Simulation summary

Au3NbSe3Te (R3m, #160) was studied in PET-OMat-S+D3(BJ) (machine-learned potential), where its volume equals 27.4 Å³/atom. Within SG4, ordered Nb3Mo1.5W0.5 (Amm2, #38) is found to have a volume of 16.6 Å³/atom. Sr2CuInO3S (P4/nmm, #129) ((001) in-plane biaxial strain of +1.6%) was studied in LDA+U, where its volume equals 15.7 Å³/atom. Within r2SCAN+SOC, ordered Zn0.5Hg0.5Te (P3m1, #156) is found to have a volume of 31.8 Å³/atom.